Computed values

With MS2, we obtain for hcp Al (space group P63/mmc) a DOS within ~0.2 eV of EF of 0.405 states/eV per atom and a Fermi-surface average of vF of 15.24 10⁵ m/s. Calculations on Eu2RhSi3 (space group P6/mmm, #191) with PBE+U yield an average volume per atom of 22 A^3/atom. Calculations on SnHgSe2 (space group P-6m2, #187) with rVV10 (remark: without LO-TO splitting) yield a highest optical phonon frequency at Γ of 172 1/cm. Calculations on Mn2BiSb3O8 (space group Ama2, #40) with PBE+U yield an average volume per atom of 17 A^3/atom.